First-principles data

formula & symmetry & system & functional & remark & result \\
\hline
cubic MgRhSb(110) surface & F-43m & 10.9 Å film & HISS & - & work function Φ 4.3 eV \\
CaMgAuIn & - & (110)-oriented film, about 12 Å thick (on the ordered crystal's own axes) & HSE06 & - & near-Fermi-level density of states (DOS, window half-width ≈ 0.2 eV) 0.432 states/eV per atom \\
trigonal CaMg3Al8 & P3m1 & gallium incorporated on the aluminum sublattice (Ga_Al) (site 4 of 4), 1 in 24 & r2SCAN & - & ΔE_sub -0.2 eV \\
rhombohedral ordered MgSe0.5Te0.5(11-20) surface & R-3m & 10.0 Å film & HSE06 & - & calculated band-gap energy 1.2 eV \\
TiVAl2 & I4/mmm & (100) surface, 9.6 Å film & HSE06 & - & near-Fermi-level density of states (DOS, window half-width ≈ 0.2 eV) 0.549 states/eV per atom \\
trigonal PdCuSn2(11-20) surface & P-3m1 & 8.2 Å film & PBEsol & - & calculated band-gap energy 0.0 eV \\
tetragonal Ti4CoGe3(101) surface & I4/mcm & 11.0 Å film & r2SCAN & - & near-Fermi-level density of states (DOS, window half-width ≈ 0.2 eV) 0.876 states/eV per atom \\
orthorhombic Hf3Ir3Co3Al2In & Imm2 & - & HSE06 & - & formation energy -0.9 eV atom⁻¹ \\
PdNiZnIn & F-43m & (110) surface, 8.7 Å film & LDA & doubtful: it includes the strain energy of another functional's geometry & γ_surf 1.6 J m⁻² \\
Hf2Zr2Co2In5 & P2/m & neutral In-on-Hf antisite, 33-atom cell, from the pure elements & r2SCAN & - & defect formation enthalpy ΔHf 1.5 eV \\
hexagonal CsPo(11-20) surface & P6_3/mmc & 12.4 Å film & HSEsol & doubtful: it includes the strain energy of another functional's geometry & γ_surf 0.2 J m⁻² \\
tetragonal TiNbCo4Al2 & P-4m2 & - & HSE12s & - & near-Fermi-level density of states (DOS, window half-width ≈ 0.4 eV) 0.607 states/eV per atom \\
In3PSb2 & P-3m1 & S substituting for P, 1 in 4 & r2SCAN+SOC & - & near-Fermi-level density of states (DOS, window half-width ≈ 0.4 eV) 0.448 states/eV per atom \\
Sn8Ge4Pb3Si & Pm & - & PBEsol & - & formation energy 0.1 eV atom⁻¹ \\
wurtzstannite Cu2ZnGeS4 & - & tellurium incorporated on the sulfur sublattice (Te_S) (site 2 of 3), 1 in 16 & r2SCAN & - & ΔE_sub 1.3 eV \\
tetragonal La2ZnIn & P4/mmm & neutral antisite indium on the zinc sublattice (In_Zn), 32-atom cell, from the pure elements & HSE06 & doubtful: it includes the strain energy of another functional's geometry & defect formation enthalpy ΔHf -0.5 eV \\